Computed values

compound; symmetry; system; theory; remark; result
monoclinic GaK2O4Sc; #10; -; DFT-LDA; -; enthalpy of formation -2.58 eV per atom
alpha-tungsten carbide; -; (11-20) biaxial strain, ε = +1.5%; LDA (VWN); -; electronic DOS in a window of about ±0.2 eV centered on the Fermi energy 0.147 states/eV per atom
cubic AuLi; #198; -; WC; -; electronic DOS in a window of about ±0.2 eV centered on the Fermi energy 0.235 states/eV per atom
GaAl2As2Sb; I-4m2; -; PET-OMat-S (machine-learned potential); -; "c44 42.52 GPa; ν_VRH 0.254; calculated Vickers hardness (empirical relation) 5.065 GPa; longitudinal wave velocity of the polycrystalline aggregate 4.896 km s⁻¹; v_t (polycrystal) 2.812 km s⁻¹; θ_D^el 314.7 K"
monoclinic Ba2Cu2SSe2; #12; -; DFT (PBEsol); doubtful; "direction-averaged optical dielectric constant 8.725; long-wavelength index of refraction (isotropic average) 2.954"
tetragonal Cu2HfSe4Zn; #82; -; DFT (PBEsol); -; incompressibility 70 GPa
monoclinic HfS2Se2Te2Zr2; #8; (001) biaxial strain, ε = +1.2%; HSE06+D3(BJ); -; electronic DOS in a window of about ±0.2 eV centered on the Fermi energy 0.030 states/eV per atom
monoclinic Co2CrTa2V; #12; -; hybrid DFT (HSE06); without LO-TO splitting; maximum zone-center phonon frequency (no LO-TO splitting) 356 cm^-1
tetragonal Cd5S4Te; #82; -; PET-OMat-S+D3(BJ) (machine-learned potential); without LO-TO splitting; maximum zone-center phonon frequency (no LO-TO splitting) 286 cm^-1
tetragonal gallium vanadate; #82; -; DFT (PBEsol); doubtful; "hole conductivity effective mass (directional harmonic mean) 4.444 m0; ν_VRH 0.153"
monoclinic GaInLi2Mg2O6; #5; -; DD-r2SCANH; -; calculated band gap 6.21 eV
hexagonal F2INa; #194; -; vdW-DF3-opt1; -; average volume per atom 20.3 Å3/atom
tetragonal InNi6Ti; #123; keeping the VNi6In lattice; hybrid DFT (HSE06); -; calculated band gap 0.00 eV
cubic HfMo4Zr; #216; -; DFT (PBEsol); -; electronic DOS in a window of about ±0.2 eV centered on the Fermi energy 0.540 states/eV per atom
monoclinic CsH5K4; #12; -; hybrid DFT (HSE06); -; calculated E_g^dir 3.994 eV
cubic Mg2PtZn; #225; -; DFT (r2SCAN); -; "density 7.978 g cm⁻³; average nearest-neighbor distance ⟨d_NN⟩ 2.754 Å; cell parameter a 6.360 Å; average Zn-site bond length (12 nearest neighbors) 2.896 Å"
rhombohedral Hg4MgSe2Te3; #160; -; PET-OMat-S (machine-learned potential); -; minimum optical phonon frequency ω_min at the Γ point (imaginary modes negative) 14.82 cm^-1
rhombohedral O6PbSc2Sn; #148; -; DFT (PBEsol); -; average volume per atom 14.0 Å3/atom
tetragonal AuC2K; #123; -; DFT (r2SCAN); -; average volume per atom 23.5 Å3/atom
SnGe6C; P3m1; +2.25% uniaxial strain along [0001], other dimensions held; DFT (PBEsol); -; "electronic DOS in a window of about ±0.2 eV centered on the Fermi energy 0.275 states/eV per atom; E(ε) − E(0) 5.482 meV/atom; axial stress under uniaxial loading (tensile positive) 3.469 GPa"
orthorhombic Ag3Pt5; #38; -; EAM (force field); -; average volume per atom 15.3 Å3/atom
AuCu2Sn; I-4m2; -; hybrid DFT (HSE06); doubtful; average v_F 10.52 10⁵ m/s
rhombohedral N3RuW2; #155; -; PET-MAD-S 1.6 (machine-learned potential); -; enthalpy of formation 0.05 eV per atom
rhombohedral Ba3NiO4; #167; [11-20] axis strained uniaxially by +2.4%; DFT (r2SCAN); -; average Poisson strain -0.764 %